First-principles data

formula	system	theory	remark	substitution energy [eV]
hexagonal vanadium diboride	Mo_V defect, 1 in every 8 substituted	SCAN	doubtful: it includes the strain energy of another functional's geometry	1.50